{"formula": "non-crystalline Si–Al–Hf–O (13.4 at.% Si, 10.9 at.% Al, 10.9 at.% Hf and 64.9 at.% O)", "xc": "r2SCAN+rVV10", "remark": "a learned potential made the glass", "mass density [g/cm³]": 4.700, "modulus of elasticity [GPa]": 95.152, "mean coordination of the cations": 4.759, "mean bond length ⟨d⟩ [Å]": 1.861, "formation energy relative to the pure elements [eV atom⁻¹]": -3.242}
{"formula": "a-CoBC (atomic ratio Co:B:C = 68:22:10)", "xc": "DFT-r2SCAN", "remark": "a learned potential made the glass", "mass density [g/cm³]": 8.02}
{"formula": "non-crystalline SbTe (atomic ratio Sb:Te = 17:83)", "xc": "a learned potential", "mass density [g/cm³]": 6.062, "total atom concentration [atoms/nm³]": 28.837, "mean number of nearest neighbours per atom": 3.016}
{"formula": "non-crystalline Si–Sr–O–N (33.6 at.% Si, 1.8 at.% Sr, 56.3 at.% O and 8.4 at.% N)", "xc": "a learned potential", "mass density [g/cm³]": 2.469, "total atom concentration [atoms/nm³]": 70.313, "average cation CN": 4.130}
{"formula": "non-crystalline ZrCuMoN (atomic ratio Zr:Cu:Mo:N = 31:27:26:16)", "xc": "DFT-r2SCAN", "remark": "a learned potential made the glass", "mass density [g/cm³]": 7.88}
{"formula": "a-NiW (atomic ratio Ni:W = 56:44)", "xc": "DFT-r2SCAN", "remark": "a learned potential made the glass", "mass density [g/cm³]": 14.586, "mean number of nearest neighbours": 12.327, "mean bond length ⟨d⟩ [Å]": 2.636, "formation energy relative to the pure elements [eV atom⁻¹]": 0.176}
{"formula": "a-MoWB (atomic ratio Mo:W:B = 52:33:15)", "xc": "DFT-r2SCAN", "remark": "a learned potential made the glass", "mass density [g/cm³]": 12.684, "mean number of nearest neighbours": 12.367, "mean bond length ⟨d⟩ [Å]": 2.771, "formation energy relative to the pure elements [eV atom⁻¹]": 0.208}
{"formula": "amorphous Si45Ta38Al17 oxynitride with 38% N", "xc": "a learned potential", "mass density [g/cm³]": 4.966, "total atom concentration [atoms/nm³]": 73.318, "average cation CN": 4.477}
{"formula": "non-crystalline Ga–In–Zn–O (14.6 at.% Ga, 14.1 at.% In, 14.1 at.% Zn and 57.2 at.% O)", "xc": "r2SCAN+rVV10", "remark": "a learned potential made the glass", "mass density [g/cm³]": 5.93}
{"formula": "non-crystalline Sn–Ga–Zn–O (15.6 at.% Sn, 12.9 at.% Ga, 10.5 at.% Zn and 61 at.% O)", "xc": "r2SCAN+rVV10", "remark": "a learned potential made the glass", "mass density [g/cm³]": 5.872, "modulus of elasticity [GPa]": 115.352, "mean coordination of the cations": 5.000, "mean bond length ⟨d⟩ [Å]": 1.995, "formation energy relative to the pure elements [eV atom⁻¹]": -1.786}
{"formula": "non-crystalline Si–Al–O (23.3 at.% Si, 12 at.% Al and 64.7 at.% O)", "xc": "r2SCAN+rVV10", "remark": "a learned potential made the glass", "mass density [g/cm³]": 2.38}
{"formula": "a-FeSiB (atomic ratio Fe:Si:B = 83:7:10)", "xc": "DFT-r2SCAN", "remark": "a learned potential made the glass", "mass density [g/cm³]": 7.27}
{"formula": "non-crystalline Si–Mg–O–N (35.9 at.% Si, 5.8 at.% Mg, 19.8 at.% O and 38.5 at.% N)", "xc": "r2SCAN+rVV10", "remark": "a learned potential made the glass", "mass density [g/cm³]": 2.878, "modulus of elasticity [GPa]": 180.126, "mean coordination of the cations": 4.124, "mean bond length ⟨d⟩ [Å]": 1.783, "formation energy relative to the pure elements [eV atom⁻¹]": -1.661}
{"formula": "non-crystalline La–Zr–Ta–O (19.1 at.% La, 14.4 at.% Zr, 2.5 at.% Ta and 63.9 at.% O)", "xc": "r2SCAN+rVV10", "remark": "a learned potential made the glass", "mass density [g/cm³]": 6.09}
{"formula": "amorphous W55Mo45", "xc": "DFT-r2SCAN", "remark": "a learned potential made the glass; some cells are partly ordered", "mass density [g/cm³]": 14.7}
{"formula": "non-crystalline Ta–Ga–Hf–O (22 at.% Ta, 5.2 at.% Ga, 3.4 at.% Hf and 69.5 at.% O)", "xc": "r2SCAN+rVV10", "remark": "a learned potential made the glass", "mass density [g/cm³]": 7.374, "modulus of elasticity [GPa]": 93.555, "mean coordination of the cations": 5.571, "mean bond length ⟨d⟩ [Å]": 1.975, "formation energy relative to the pure elements [eV atom⁻¹]": -2.951}